DFT results

DFT-r2SCAN run on Y7InS5 [Cmcm] finished: band centre from the Fermi level (filled shells, S 3p) = -5.44 eV
DFT-r2SCAN run on LaMnS3 [Pnma] finished: band centre from the Fermi level (filled shells, S 3p) = -3.11 eV
r2SCAN+rVV10 run on Hg2InSe [C2/m] finished: band centre from the Fermi level (filled shells, Se 4p) = -3.32 eV
DFT-r2SCAN run on Sc2Cr4Si3C3 [C2/c] finished: band centre from the Fermi level (filled shells, C 2p) = -4.23 eV
r2SCAN+rVV10 run on Sn5TeSe5 [C2/m] finished: band centre from the Fermi level (filled shells, Te 5p) = -3.46 eV, electrons per atom (filled shells, Se 4p) = 4.5, band centre from the Fermi level (filled shells, Se 4p) = -2.91 eV
r2SCAN+rVV10 run on CaEuTe2 [R-3m] finished: band centre from the Fermi level (filled shells, Te 5p) = -3.20 eV
DFT-r2SCAN run on Tl3AgMn2Se6 [C2/m] finished: band centre from the Fermi level (filled shells, Mn 3d) = -3.37 eV, electrons per atom (filled shells, Se 4p) = 4.6, band centre from the Fermi level (filled shells, Se 4p) = -2.81 eV
DFT-r2SCAN run on Zr2TlC MAX phase finished: band centre from the Fermi level (filled shells, C 2p) = -3.23 eV
DFT-r2SCAN run on Y8C3As2 [C2/m] finished: band centre from the Fermi level (filled shells, As 4p) = -2.87 eV
r2SCAN+rVV10 run on LiEuSb [Pnma] finished: band centre from the Fermi level (filled shells, Sb 5p) = -2.49 eV
r2SCAN+rVV10 run on AlCrTe4 [P2/m] finished: band centre from the Fermi level (filled shells, Te 5p) = -2.37 eV
r2SCAN+rVV10 run on Y5ZrSb6 [C2/m] finished: band centre from the Fermi level (filled shells, Sb 5p) = -2.76 eV
DFT-r2SCAN run on Y2Fe2CP2 [C2/m] finished: band centre from the Fermi level (filled shells, P 3p) = -4.42 eV
r2SCAN+rVV10 run on Ba2LaS3 [P-3m1] finished: band centre from the Fermi level (filled shells, S 3p) = -3.93 eV
r2SCAN+rVV10 run on Rb5Pb3Br12 [P-62m] finished: band centre from the Fermi level (filled shells, Br 4p) = -1.45 eV
r2SCAN+rVV10 run on AuSn3Se4 [I4/mmm] finished: band centre from the Fermi level (filled shells, Se 4p) = -3.61 eV
r2SCAN+rVV10 run on Ag6PaCl12 [R-3] finished: band centre from the Fermi level (filled shells, Cl 3p) = -3.03 eV
DFT-r2SCAN run on UCrC2 [Pnma] finished: band centre from the Fermi level (filled shells, C 2p) = -3.35 eV
r2SCAN+rVV10 run on Sr2InBi4 [P-4m2] finished: band centre from the Fermi level (filled shells, Bi 6p) = -1.80 eV
r2SCAN+rVV10 run on Ag2Sn3Se8 [C2/m] finished: band centre from the Fermi level (filled shells, Se 4p) = -2.45 eV
r2SCAN+rVV10 run on MnSbTe4 [C2/m] finished: band centre from the Fermi level (filled shells, Te 5s) = -11.17 eV, electrons per atom (filled shells, Te 5p) = 4.3, band centre from the Fermi level (filled shells, Te 5p) = -2.76 eV
r2SCAN+rVV10 run on Ca2ScHfSb4 [P2/m] finished: band centre from the Fermi level (filled shells, Sb 5p) = -1.83 eV
r2SCAN+rVV10 run on Ba2In2Bi5 [P4/mmm] finished: band centre from the Fermi level (filled shells, Bi 6s) = -10.69 eV, electrons per atom (filled shells, Bi 6p) = 3.4, band centre from the Fermi level (filled shells, Bi 6p) = -2.33 eV
r2SCAN+rVV10 run on Ce2SBr2 [R-3m] finished: band centre from the Fermi level (filled shells, Br 4p) = -4.93 eV
DFT-r2SCAN run on Zr2CBi [R3m] finished: band centre from the Fermi level (filled shells, Bi 6p) = -3.47 eV
DFT-r2SCAN run on CuInTiSe3 [Cmcm] finished: band centre from the Fermi level (filled shells, Ti 3d) = -2.93 eV, electrons per atom (filled shells, Se 4p) = 4.6, band centre from the Fermi level (filled shells, Se 4p) = -3.61 eV
r2SCAN+rVV10 run on Y2SnBi [Cmcm] finished: band centre from the Fermi level (filled shells, Bi 6s) = -10.87 eV, electrons per atom (filled shells, Bi 6p) = 3.8, band centre from the Fermi level (filled shells, Bi 6p) = -2.34 eV
r2SCAN+rVV10 run on Ba2In3Bi4 [Cmce] finished: band centre from the Fermi level (filled shells, Bi 6s) = -11.02 eV, electrons per atom (filled shells, Bi 6p) = 3.7, band centre from the Fermi level (filled shells, Bi 6p) = -2.63 eV
r2SCAN+rVV10 run on Ca5In4Sb5 [P4nc] finished: band centre from the Fermi level (filled shells, Sb 5p) = -1.90 eV
DFT-r2SCAN run on CoInCrS3 [P2_1/m] finished: band centre from the Fermi level (filled shells, Cr 3d) = -2.72 eV, electrons per atom (filled shells, S 3p) = 4.6, band centre from the Fermi level (filled shells, S 3p) = -3.80 eV
r2SCAN+rVV10 run on YScAsTe [R3m] finished: band centre from the Fermi level (filled shells, As 4p) = -3.17 eV, electrons per atom (filled shells, Te 5s) = 1.7, band centre from the Fermi level (filled shells, Te 5s) = -12.03 eV, electrons per atom (filled shells, Te 5p) = 4.6, band centre from the Fermi level (filled shells, Te 5p) = -3.65 eV
DFT-r2SCAN run on Ce2NiS4 [P2_1/m] finished: band centre from the Fermi level (filled shells, S 3p) = -3.56 eV